crystal & theory & remark & calculated Tauc gap [eV] & refractive index at 633 nm \\
\hline
amorphous Hf–Sr–O–N (32.7 at.% Hf, 3.6 at.% Sr, 52.8 at.% O and 10.8 at.% N) & r²SCAN with HSE06's shift & a learned potential made the glass & 4.154 & 2.168 \\